With HLE17, we obtain for the Ir_Ge defect in thortveitite-type scandium pyrogermanate (sublattice concentration 1/6) a net spin magnetic moment per cell of 1.007 Bohr magnetons and a largest on-site spin moment of 0.610 Bohr magnetons.
With r²SCAN, we obtain for the Zn_Ga defect in In6Ga2PtO8 in #225 (sublattice concentration 1/4) a net spin magnetic moment per cell of 1 Bohr magnetons and a largest on-site spin moment of 0.039 Bohr magnetons.
Calculations on the Cd_Y defect (site 1 of 2) in hexagonal YGaO3 in #185 (sublattice concentration 1/6) with r²SCAN yield a net spin magnetic moment per cell of 1 Bohr magnetons and a largest on-site spin moment of 0.123 Bohr magnetons.
Calculations on Ge substituting for In (site 1 of 2) in ZnIn2MnO6 in R3 (1 in 8) with AK13 yield a net spin magnetic moment per cell of 13 Bohr magnetons and a largest on-site spin moment of 3.282 Bohr magnetons.